Hf4GaN2 [Cmcm] | r2SCAN meta-GGA | K0: 193 GPa
Mo2Zn [P-3m1] | r2SCAN meta-GGA | K0: 213 GPa
Ca5CoO6 [C2/m] | r2SCAN+U | K0: 125 GPa
Sr2Zn4Sn3Bi [P-4m2] | r2SCAN meta-GGA | K0: 50 GPa